First-principles data

Within HSE06+BSE, the cesium copper carbide CsCuC₂ (No. 123) is found to have a median ħω of optical transitions of 4.152 eV.